First-principles data

formula; system; theory; remark; chemical shift of the O K absorption edge onset vs. the same atom with the defect absent [eV]; O K-edge XAS centroid shift vs. the same atom in the defect-free structure [eV]
amorphous In-Ga-Zn-O (In:Ga:Zn = 1:3:2); "O atom (neighbours Ga at 1.82 Å (which has 4 O), Ga at 1.87 Å (5 O), Zn at 2.01 Å (5 O); 3.31 Å from the defect) at an O vacancy (charge +2; the missing O was bonded to 1 In, 1 Ga and 1 Zn; nearest metals In at 2.4 Å, Zn at 2.4 Å, Ga at 3.2 Å, Ga at 3.3 Å and In at 3.4 Å)"; r2SCAN with a full core hole; "such values missed their lab check; a learned potential made the glass; includes a lasting rearrangement of the glass"; -0.72; 0.15
amorphous InGaZnO₄; "O atom (of a hydroxyl; neighbours Ga at 1.87 Å (which has 4 O), In at 2.21 Å (6 O); H at 0.991 Å; 0.99 Å from the defect) at interstitial H (charge +1; as a hydroxyl; nearest metals Ga at 2.4 Å, Ga at 2.5 Å, In at 2.5 Å, In at 2.6 Å and Zn at 3.3 Å)"; r2SCAN with half a core hole; "such values missed their lab check; a learned potential made the glass"; 2.33; 1.40
amorphous In-Ga-Zn-O (In:Ga:Zn = 10:1:1); "O atom (of a hydroxyl; neighbours Zn at 2.12 Å (which has 4 O), In at 2.19 Å (5 O), In at 2.20 Å (6 O); H at 0.982 Å; 0.98 Å from the defect) at interstitial H (charge +1; as a hydroxyl; nearest metals In at 2.5 Å, In at 2.6 Å, Zn at 2.8 Å, In at 3.1 Å and Ga at 3.3 Å)"; r2SCAN with a full core hole; "such values missed their lab check; a learned potential made the glass"; 2.41; 0.87